Q: What does HSE06 ΔSCF on r2SCAN+rVV10 geometries give for an Al atom (bonded to 2 C and Cl, and to O of the surface) of intact adsorbed AlMe2Cl on clean amorphous Al2O3 surface (surface coverage 0.90 nm⁻²) (remark: its lab check passed, but had no case like this; one small patch, and a learned potential made the glass; its calibration, in a metal, may not carry over; at best metastable, as a reacted form is lower)?
A: The EB(Al 2p3/2) (adsorbate-free surface E_vac = 0, calibrated to one experimental line) is 79.11 eV.

Q: What does HSE06 ΔSCF on r2SCAN+rVV10 geometries give for a surface Al atom (bonded to 3 N, and to Cl of the adsorbate; 0.1 Å below the adsorbate-free surface's top heavy atom) beside reacted SiCl4 (split into Cl3Si (on Al and N) and Cl (on Al)) on clean AlN(10-10) slab (surface coverage 1.08 nm⁻²) (remark: its lab check passed, but had no case like this; its calibration, in a metal, may not carry over; other products may be lower)?
A: The EB(Al 2p3/2) (adsorbate-free surface E_vac = 0, calibrated to one experimental line) is 77.87 eV.

Q: What does r2SCAN ΔSCF on r2SCAN+rVV10 geometries give for a surface Al atom (bonded to 6 Ru and Al, and to O of the adsorbate; 0.1 Å above the adsorbate-free surface's top heavy atom) beside reacted NO (split into N (on Al and Ru) and O (on Al and Ru)) on clean RuAl(110) slab (surface coverage 1.00 nm⁻²) (remark: its lab check passed, but had no case like this; its calibration, in a metal, may not carry over; other products may be lower)?
A: The binding energy of the Al 2p3/2 photoemission line (zero at the Fermi level, calibrated using one measured line) is 72.10 eV.

Q: What does PBEsol ΔSCF on r2SCAN+rVV10 geometries give for a surface Al atom (bonded to 6 Ni and 2 Al, and to Cl of the adsorbate; 0.2 Å above the adsorbate-free surface's top heavy atom; one of 2 alike) beside intact adsorbed AlMeCl2 on bare NiAl(110) (coverage 1.08 per nm²) (remark: its lab check passed, but had no case like this; its calibration, in a metal, may not carry over)?
A: The binding energy of the Al 2p3/2 photoemission line (zero at the Fermi level, calibrated using one measured line) is 72.91 eV.

Q: What does PBEsol ΔSCF on r2SCAN+rVV10 geometries give for an Al atom (in CH3AlCl; bonded to C and Cl, and to 2 O of the surface) of reacted AlMe2Cl (split into CH3AlCl (on O) and CH3 (on Si)) on am-SiO2 with a surface F concentration of 4.1 at./nm² (surface coverage 0.69 nm⁻²) (remark: its lab check passed, but had no case like this; one small patch, and a learned potential made the glass; the surface is metastable, as it has a lower form; its calibration, in a metal, may not carry over; other products may be lower)?
A: The EB(Al 2p3/2) (adsorbate-free surface E_vac = 0, calibrated to one experimental line) is 80.22 eV.